- Ta3Se3S in Cm, #8: GGA-PBE (remark: doubtful: the cell and its end members may not have kept one structure) energy of mixing from Ta3S4 and Ta3Se4 in the C2/m structure 24.49 meV/atom
- Ta3Se2S2 in Cm, #8: GGA-PBE (remark: doubtful: the cell and its end members may not have kept one structure) energy of mixing from Ta3S4 and Ta3Se4 in the C2/m structure 12.43 meV/atom